Calculated properties

Q: What does r2SCAN+SOC give for RuCu$_{2}$Al$_{6}$ (11-20) [P-3m1] (8.1 Å thin film)?
A: The E$_{vac}$ − E$_{F}$ is 4.53 eV.

Task: estimate the HSE06 result for AgCu$_{6}$ (110) [Immm] (8.4 Å thin film).
Answer: E$_{vac}$ − E$_{F}$ 4.57 eV

Q: What does r2SCAN+SOC give for the (100) surface of Pd3Au [I4/mmm] (7.9 Å film)?
A: The E$_{vac}$ − E$_{F}$ is 5.18 eV.

Q: What does v2-sregTM give for Ca$_{4}$S$_{3}$ (11-20) [R-3m] (9.9 Å thin film)?
A: The E$_{vac}$ − E$_{F}$ is 2.52 eV.